DFT results

When ScCrO4 [I41/amd] is calculated with r2SCAN, the formation energy per atom is -2.7 eV per atom.